First-principles data

GGA-PBEsol predicts that the point defect Cl(B) in La3Pt9ZnB2 (P-3m1) (on 1 of 4 sublattice sites) has an energy of substitution of 1.2 eV.

TPSS predicts that Te substituting for Cd in chalcopyrite CdSnAs2 (I-42d) (1 in 8) (remark: doubtful: it includes the strain energy of another functional's geometry) has an energy of substitution of 1.6 eV.

GGA-PBEsol predicts that the point defect S(Cl) (site 2 of 2) in Ag4Cl3Br (I-42m) (on 1 of 12 sublattice sites) has an energy of substitution of 1.2 eV.

SevenNet-0 (machine-learned potential) predicts that Er substituting for Y in A-type Y2O3 (P-3m1) (1 in 12) has an energy of substitution of -0.2 eV.

r2SCAN+D3(BJ)-ATM gives the point defect W(Mo) in Nb2Mo2O11 (R-3m) (on 1 of 4 sublattice sites) an energy of substitution of -0.7 eV.

HSE06 hybrid DFT gives the point defect Ir(W) in WAl5 (P6322) (on 1 of 8 sublattice sites) (remark: doubtful) an energy of substitution of -0.9 eV.

HSE06 hybrid DFT gives the point defect Mo(Zr) (7-fold site) in Zr3CoSi3 (C2/m) (on 1 of 18 sublattice sites) an energy of substitution of 2.0 eV.

DFT-LDA predicts that the point defect Al(Ge) in V7Ge (Pm-3) (on 1 of 4 sublattice sites) (remark: doubtful: it includes the strain energy of another functional's geometry) has an energy of substitution of 1.0 eV.

r2SCAN+rVV10 gives the point defect Al(Ga) (site 3 of 5) in In3Ga5TeSe7 (P3m1) (on 1 of 15 sublattice sites) an energy of substitution of -0.4 eV.

BEEF-vdW gives the point defect Ta(Sn) in pyrite-type tin dioxide (Pa-3) (on 1 of 8 sublattice sites) (remark: doubtful: it includes the strain energy of another functional's geometry) an energy of substitution of -3.2 eV.

r2SCAN+D3(BJ)-ATM gives H substituting for O (5-fold site) in Ba4Ta2O9 (P63/m) (1 in 18) an energy of substitution of 5.5 eV.

r2SCAN meta-GGA predicts that the point defect Bi(Se) (4-fold site) in CaY2Se4 (Imma) (on 1 of 32 sublattice sites) has an energy of substitution of 3.6 eV.

GGA-PBEsol predicts that the point defect Ti(In) (site 1 of 2) in bixbyite indium oxide (on 1 of 16 sublattice sites) has an energy of substitution of -3.4 eV.

HSE06 hybrid DFT predicts that the point defect S(O) (site 4 of 4) in beta-lithium orthotantalate (on 1 of 16 sublattice sites) (remark: doubtful: it includes the strain energy of another functional's geometry) has an energy of substitution of 3.8 eV.

GGA-PBEsol gives the point defect Sb(Al) in titanium aluminum carbide 312 MAX phase (on 1 of 8 sublattice sites) an energy of substitution of -0.8 eV.

SevenNet-l3i5 (machine-learned potential) gives the point defect Zr(Pr) in PrRuSi (P4/nmm) (on 1 of 8 sublattice sites) an energy of substitution of 0.2 eV.

GGA-PBEsol predicts that the point defect Al(Hg) (site 1 of 3) in MgCd3Hg3S7 (P1) (on 1 of 6 sublattice sites) has an energy of substitution of -1.4 eV.

r2SCAN+rVV10 predicts that the point defect P(S) (next to 5 Pb and 1 Sr) in SrPb3S4 (Cmmm) (on 1 of 16 sublattice sites) has an energy of substitution of 2.4 eV.

mBEEF predicts that Sn substituting for Si (site 5 of 7) in Si11C (Pmm2) (1 in 44) (remark: doubtful: it includes the strain energy of another functional's geometry) has an energy of substitution of 1.0 eV.

r2SCAN meta-GGA gives the point defect Mo(Zr) (site 1 of 3) in Zr5NbC5 (C2/m) (on 1 of 15 sublattice sites) an energy of substitution of 1.7 eV.

HSE06 hybrid DFT predicts that the point defect P(S) (site 2 of 2) in Ge3S2Se (P21/m) (on 1 of 8 sublattice sites) (remark: doubtful: it includes the strain energy of another functional's geometry) has an energy of substitution of 1.0 eV.

SOGGA predicts that the point defect Zr(Np) in NpAl2 (Fd-3m) (on 1 of 8 sublattice sites) (remark: doubtful: it includes the strain energy of another functional's geometry) has an energy of substitution of -1.3 eV.

PET-OMAD-S (machine-learned potential) predicts that the point defect I(Te) (site 2 of 2) in La6GeTe3S2 (C2/m) (on 1 of 9 sublattice sites) has an energy of substitution of 0.4 eV.

r2SCAN+rVV10 predicts that the point defect Pd(Ni) (site 1 of 2) in PtNi2Cu3Al6 (P4mm) (on 1 of 8 sublattice sites) has an energy of substitution of -0.3 eV.

SG4 predicts that Ti substituting for Nb in NbS (P-3m1) (1 in 18) has an energy of substitution of -1.0 eV.

MACE-MPA-0 (machine-learned potential) gives Cl substituting for P (next to 4 Sc, 4 Ti and 1 Zr) in ScZrTi2P2 (I4mm) (1 in 10) an energy of substitution of 2.3 eV.

PET-OMat-S+D3(BJ) (machine-learned potential) gives the point defect In(Zr) in zirconium trisulfide (ZrS3) (P21/m) (on 1 of 8 sublattice sites) an energy of substitution of 5.1 eV.

GGA-PBEsol gives the point defect Au(Zn) (site 3 of 5) in CdZn5Se3Te3 (Cm) (on 1 of 15 sublattice sites) an energy of substitution of 1.8 eV.

HSE06 hybrid DFT predicts that the point defect Ge(C) in Mn2ZnC (R-3m) (on 1 of 7 sublattice sites) has an energy of substitution of 1.9 eV.

HSE06 hybrid DFT predicts that the point defect Co(Fe) in Zr3FeN (Cmcm) (on 1 of 6 sublattice sites) (remark: doubtful: it includes the strain energy of another functional's geometry) has an energy of substitution of -4.0 eV.

HSE06 hybrid DFT gives Si substituting for P in BaYP2O8 (P-3m1) (1 in 6) an energy of substitution of 2.8 eV.

HSE06 hybrid DFT gives the point defect Ta(Mo) (site 3 of 3) in Nb6Mo5Ge (C2/m) (on 1 of 10 sublattice sites) an energy of substitution of 0.3 eV.